Simulation summary

Crystal, Space group, Method, Result
Zr3Au4Ge2 (zirconium gold germanide), P-62m, r²SCAN, "electrons per atom (filled shells, Ge 4p) 3.2; band centre from the Fermi level (filled shells, Ge 4p) -3.81 eV"
Fr3AuSn4 intermetallic, Pmmn, r²SCAN, "electrons per atom (filled shells, Au 5d) 9.7; band centre from the valence band top (filled shells, Au 5d) -3.78 eV; electrons per atom (filled shells, Sn 5s) 1.6; band centre from the valence band top (filled shells, Sn 5s) -6.08 eV; electrons per atom (filled shells, Sn 5p) 2.9; band centre from the valence band top (filled shells, Sn 5p) -1.53 eV"
Sr5CaAg6 intermetallic, Immm, r²SCAN, "electrons per atom (filled shells, Ag 4d) 9.9; band centre from the Fermi level (filled shells, Ag 4d) -4.95 eV"
AcGaHfO5, C2/c, r²SCAN, "electrons per atom (filled shells, Ac 5f) 0.4; band centre from the valence band top (filled shells, Ac 5f) -1.72 eV; electrons per atom (filled shells, Hf 5d) 1.7; band centre from the valence band top (filled shells, Hf 5d) -2.61 eV; electrons per atom (filled shells, O 2p) 4.9; band centre from the valence band top (filled shells, O 2p) -1.69 eV"
GaC4N2H4Cl3, C2/c, r2SCAN+rVV10, "electrons per atom (filled shells, N 2p) 3.5; band centre from the valence band top (filled shells, N 2p) -4.39 eV; electrons per atom (filled shells, H 1s) 0.7; band centre from the valence band top (filled shells, H 1s) -5.40 eV; electrons per atom (filled shells, Cl 3p) 5.5; band centre from the valence band top (filled shells, Cl 3p) -0.94 eV"
In4GeSb2Po, I-42m, r2SCAN+rVV10, "electrons per atom (filled shells, In 5s) 1.1; band centre from the Fermi level (filled shells, In 5s) -5.75 eV; electrons per atom (filled shells, In 5p) 1.8; electrons per atom (filled shells, Ge 4s) 1.3; band centre from the Fermi level (filled shells, Ge 4s) -8.44 eV; electrons per atom (filled shells, Ge 4p) 3.0"
Y3Ir2Al9, Immm, r²SCAN, "electrons per atom (filled shells, Y 4d) 2.2; band centre from the Fermi level (filled shells, Y 4d) -2.42 eV; electrons per atom (filled shells, Ir 5d) 8.2; band centre from the Fermi level (filled shells, Ir 5d) -3.18 eV; electrons per atom (filled shells, Al 3p) 2.2; band centre from the Fermi level (filled shells, Al 3p) -3.39 eV"
Cs2Np2VSe6, C2/m, r2SCAN+rVV10, "electrons per atom (filled shells, Cs 5p) 6.0; band centre from the valence band top (filled shells, Cs 5p) -9.11 eV; electrons per atom (filled shells, Np 6d) 2.2; electrons per atom (filled shells, Np 5f) 4.0; band centre from the valence band top (filled shells, Np 5f) -1.17 eV; electrons per atom (filled shells, V 3d) 3.7"
Y2Au4InAl3 intermetallic, P-4m2, r²SCAN, "electrons per atom (filled shells, Y 4d) 2.0; band centre from the Fermi level (filled shells, Y 4d) -2.26 eV; electrons per atom (filled shells, Au 5d) 9.6; band centre from the Fermi level (filled shells, Au 5d) -5.47 eV; electrons per atom (filled shells, In 5s) 1.1; band centre from the Fermi level (filled shells, In 5s) -6.33 eV"
SrPt2Sb2 (strontium platinum antimonide), I4/mmm, r²SCAN, "electrons per atom (filled shells, Pt 5d) 9.2; band centre from the Fermi level (filled shells, Pt 5d) -3.45 eV; electrons per atom (filled shells, Sb 5s) 1.7; band centre from the Fermi level (filled shells, Sb 5s) -10.13 eV; electrons per atom (filled shells, Sb 5p) 3.6; band centre from the Fermi level (filled shells, Sb 5p) -4.10 eV"
Sc6MgRu5, Immm, r²SCAN, "electrons per atom (filled shells, Sc 3d) 1.8; band centre from the Fermi level (filled shells, Sc 3d) -1.81 eV; electrons per atom (filled shells, Ru 4d) 7.6; band centre from the Fermi level (filled shells, Ru 4d) -1.76 eV"
SrMgCo2F8, P2/m, r2SCAN+U, "electrons per atom (filled shells, Co 3d) 7.1; band centre from the valence band top (filled shells, Co 3d) -2.16 eV; electrons per atom (filled shells, F 2p) 5.8; band centre from the valence band top (filled shells, F 2p) -3.58 eV"
ErPtAs, P63/mmc, r²SCAN, "electrons per atom (filled shells, Er 5d) 2.1; band centre from the Fermi level (filled shells, Er 5d) -3.35 eV; electrons per atom (filled shells, Pt 5d) 8.9; band centre from the Fermi level (filled shells, Pt 5d) -3.80 eV; electrons per atom (filled shells, As 4s) 1.5; band centre from the Fermi level (filled shells, As 4s) -12.07 eV"
TlCoCl3 (thallium cobalt chloride), Pbca, r2SCAN+U, "electrons per atom (filled shells, Tl 6s) 2.0; band centre from the valence band top (filled shells, Tl 6s) -3.00 eV; electrons per atom (filled shells, Tl 6p) 0.7; electrons per atom (filled shells, Co 3d) 7.2; band centre from the valence band top (filled shells, Co 3d) -2.91 eV; electrons per atom (filled shells, Cl 3p) 5.5"
MgHg(SeO4)2, C2/m, r²SCAN, "electrons per atom (filled shells, Hg 5d) 9.9; band centre from the valence band top (filled shells, Hg 5d) -4.49 eV; electrons per atom (filled shells, Se 4p) 1.4; band centre from the valence band top (filled shells, Se 4p) -5.53 eV; electrons per atom (filled shells, O 2p) 5.0; band centre from the valence band top (filled shells, O 2p) -2.49 eV"
La8PdIn2, Immm, r²SCAN, "electrons per atom (filled shells, In 5s) 1.1; band centre from the Fermi level (filled shells, In 5s) -5.34 eV; electrons per atom (filled shells, In 5p) 2.1; band centre from the Fermi level (filled shells, In 5p) -1.41 eV"